Computed values

r²SCAN+U gives Na3Ba2UO6 (sodium barium uranium oxide) (C2/m, No. 12) a shortest U–O bond length of 2.17 Å, a shortest Na–O bond length of 2.37 Å and a shortest Ba–O bond length of 2.66 Å.
r2SCAN meta-GGA gives YFeSi2 (yttrium iron silicide) (P2_1/m, No. 11) a shortest Fe–Si bond length of 2.23 Å and a shortest Y–Si bond length of 2.88 Å.
r²SCAN+rVV10 predicts that K2HfBr6 (P21/c) has a shortest Hf–Br bond length of 2.61 Å and a shortest K–Br bond length of 3.27 Å.
r²SCAN+rVV10 predicts that C4H9N7 (P21/m) has a shortest H–N bond length of 1.02 Å, a shortest C–H bond length of 1.08 Å, a shortest C–N bond length of 1.32 Å and a smallest nitrogen–nitrogen separation d_min of 1.32 Å.
r2SCAN meta-GGA gives IrPd2Zn3Ga3 (P-62m) a shortest Ir–Ga bond length of 2.54 Å, a shortest Pd–Ga bond length of 2.56 Å and a shortest Pd–Zn bond length of 2.69 Å.
r2SCAN meta-GGA predicts that the Hf-Pt-Zn compound HfPt6Zn5 (Cmmm, No. 65) has a shortest Pt–Zn bond length of 2.65 Å and a shortest Hf–Pt bond length of 2.74 Å.
r2SCAN meta-GGA predicts that the Ba-Pt-Al compound BaPt3Al2 (P6/mmm, No. 191) has a shortest Pt–Al bond length of 2.57 Å and a shortest Ba–Al bond length of 3.35 Å.
r2SCAN meta-GGA gives VCuSi (vanadium copper silicide) (Pnma, No. 62) a shortest Cu–Si bond length of 2.29 Å and a shortest V–Si bond length of 2.51 Å.
r²SCAN+U gives RbPuF6 (R-3) a shortest Pu–F bond length of 2.06 Å and a shortest Rb–F bond length of 2.95 Å.
r2SCAN meta-GGA predicts that the Ti-Mn-Al compound Ti3Mn8Al (P3m1, No. 156) has a smallest manganese–manganese separation d_min of 2.39 Å, a smallest titanium–titanium separation d_min of 2.81 Å, a shortest Mn–Al bond length of 2.84 Å and a shortest Ti–Mn bond length of 2.84 Å.
r²SCAN+rVV10 gives Ra2CuUS5 (radium copper uranium sulfide) (Cmc2_1, No. 36) a shortest Cu–S bond length of 2.27 Å, a shortest U–S bond length of 2.54 Å and a shortest Ra–S bond length of 3.07 Å.
r2SCAN meta-GGA predicts that CuMnAsS4 (Imma, No. 74) has a shortest Cu–S bond length of 2.26 Å, a shortest Mn–S bond length of 2.38 Å and a shortest As–S bond length of 2.49 Å.
r²SCAN+rVV10 predicts that Li2Ba2CeSe5 (lithium barium cerium selenide) (C2/m, No. 12) has a shortest Li–Se bond length of 2.44 Å, a shortest Ce–Se bond length of 2.80 Å and a shortest Ba–Se bond length of 3.21 Å.
r²SCAN+rVV10 predicts that C12H16N2O12 (P-1, No. 2) has a shortest H–O bond length of 0.98 Å, a shortest C–H bond length of 1.08 Å, a shortest C–O bond length of 1.23 Å and a shortest C–N bond length of 1.33 Å.
r²SCAN+rVV10 predicts that SnClF3 (R-3, No. 148) has a shortest Sn–F bond length of 2.03 Å and a shortest Sn–Cl bond length of 2.28 Å.
r²SCAN+rVV10 gives Rb2PbNpS4 (rubidium lead neptunium sulfide) (P2/m, No. 10) a shortest Np–S bond length of 2.67 Å, a shortest Pb–S bond length of 2.95 Å and a shortest Rb–S bond length of 3.23 Å.
r2SCAN meta-GGA predicts that Sr2NiRh4As3 (P-4m2) has a shortest Ni–Rh bond length of 2.45 Å, a shortest Rh–As bond length of 2.45 Å and a shortest Sr–Ni bond length of 3.23 Å.
r²SCAN+rVV10 gives Cs3Ce2ScTe6 (cesium cerium scandium telluride) (C2/m, No. 12) a shortest Sc–Te bond length of 2.99 Å, a shortest Ce–Te bond length of 3.20 Å and a shortest Cs–Te bond length of 3.75 Å.
r2SCAN meta-GGA predicts that BaNi8P4 (I4/m) has a shortest Ni–P bond length of 2.15 Å and a shortest Ba–P bond length of 3.32 Å.
r²SCAN+U predicts that AgFe(SeO3)2 (Pna2_1, No. 33) has a shortest Se–O bond length of 1.69 Å, a shortest Fe–O bond length of 1.99 Å and a shortest Ag–O bond length of 2.42 Å.
r2SCAN meta-GGA gives Rb2KPuF6 (rubidium potassium plutonium fluoride) (C2/m, No. 12) a shortest Pu–F bond length of 2.27 Å, a shortest K–F bond length of 2.59 Å and a shortest Rb–F bond length of 2.78 Å.
r2SCAN meta-GGA predicts that La2Ni12P5 (lanthanum nickel phosphide) (P2_1/m, No. 11) has a shortest Ni–P bond length of 2.12 Å, a shortest La–Ni bond length of 2.98 Å and a shortest La–P bond length of 3.02 Å.
r2SCAN meta-GGA predicts that Ce5Th3N8 (R-3m) has a shortest Th–N bond length of 2.54 Å and a shortest Ce–N bond length of 2.57 Å.
r²SCAN+rVV10 gives Pb4AsPCl2 (P2/m) a shortest Pb–P bond length of 2.89 Å, a shortest Pb–As bond length of 2.94 Å and a shortest Pb–Cl bond length of 3.16 Å.
r²SCAN+U predicts that NH5FeP3O10 (C2/c, No. 15) has a shortest N–H bond length of 1.02 Å, a shortest H–O bond length of 1.19 Å, a shortest P–O bond length of 1.50 Å and a shortest Fe–O bond length of 1.99 Å.
r²SCAN+rVV10 predicts that CsTe3Se (P-1) has a shortest Te–Se bond length of 2.61 Å, a smallest tellurium–tellurium separation d_min of 2.78 Å and a shortest Cs–Se bond length of 3.62 Å.
r²SCAN+rVV10 gives C16H14Cl2N2O2 (P-1, No. 2) a shortest H–O bond length of 1.02 Å, a shortest C–H bond length of 1.08 Å, a shortest C–N bond length of 1.31 Å, a shortest C–O bond length of 1.34 Å, a smallest carbon–carbon separation d_min of 1.38 Å and a shortest C–Cl bond length of 1.74 Å.
r2SCAN meta-GGA predicts that the Nb-Ir-Ga compound NbIr3Ga2 (P4/mmm, No. 123) has a shortest Ir–Ga bond length of 2.59 Å and a shortest Nb–Ir bond length of 2.82 Å.
r2SCAN meta-GGA gives the Sc-Nb-Ga compound ScNbGa (P4/nmm, No. 129) a smallest niobium–niobium separation d_min of 2.77 Å, a shortest Nb–Ga bond length of 2.82 Å and a shortest Sc–Ga bond length of 2.83 Å.
r²SCAN+rVV10 gives NaLiPb2Cl6 (sodium lithium lead chloride) (R3, No. 146) a shortest Li–Cl bond length of 2.52 Å, a shortest Na–Cl bond length of 2.67 Å and a shortest Pb–Cl bond length of 2.86 Å.
r2SCAN meta-GGA gives the Nb-Fe-In compound Nb3Fe8In (P3m1, No. 156) a smallest iron–iron separation d_min of 2.42 Å, a shortest Nb–Fe bond length of 2.80 Å and a shortest Fe–In bond length of 2.87 Å.
r2SCAN meta-GGA gives Pd6PtAu2 (C2/m) a smallest palladium–palladium separation d_min of 2.75 Å, a shortest Pd–Pt bond length of 2.75 Å and a shortest Pd–Au bond length of 2.80 Å.